{"compound": "decomposition of adsorbed MoO(CH₂CHCHCH₂) to adsorbed MoO and adsorbed CH₂CHCHCH₂ on the Mo(110) surface", "method": "harmonic transition-state theory on rev-vdW-DF2", "remark": "this method missed its lab check on barriers", "common logarithm of the rate constant of the back reaction in s⁻¹ per site, at 300 °C and unit coverages": 8.4}
{"compound": "the reaction SiN(CH3)2* + H* → HN(CH3)2* + Si* on Si-terminated C54-TiSi2(111)", "method": "harmonic transition-state theory on optB88-vdW//rev-vdW-DF2", "remark": "the same calculation in rev-vdW-DF2 missed its lab check on barriers; the surface itself rearranges; the saddle is only one stage's, and another may be higher; DFT didn't follow the whole path", "common logarithm of the rate constant of the back reaction in s⁻¹ per site, at 300 °C and unit coverages": 5.8}